First-principles data

- Si2CGe(110) (space group Fmm2), 9.7 Å thick film: r2SCAN surface energy 1.2 J/m²
- GeSi7 (space group P2/c), P substituting for Ge, 1 in 4: LDA substitution energy 0.1 eV